Within r²SCAN, rhombohedral RhCu (R-3m, No. 166) (using the PtCu cell parameters) is found to have a ⟨dNN⟩ of 2.640 Å and a mean bond length between the Rh site and its 12 nearest neighbours of 2.681 Å. monoclinic ScGe2SbSe5 (Cm, No. 8) was studied in RPA@r²SCAN, where its heat of formation equals -0.61 eV/atom. trigonal InAl2P2As (P3m1, No. 156) (using the GaAl2P2As cell parameters) was studied in HSE, where its theoretical energy band gap equals 1.85 eV. InGeGaTe3 (C2) was studied in r²SCAN, where its lattice constant a equals 7.392 Å, its b equals 12.73 Å, its unit-cell edge length c equals 4.284 Å, its calculated density equals 6.468 g/cm^3, its ⟨dNN⟩ equals 2.995 Å and its mean Ga–neighbor distance (6 nearest neighbors) equals 3.005 Å.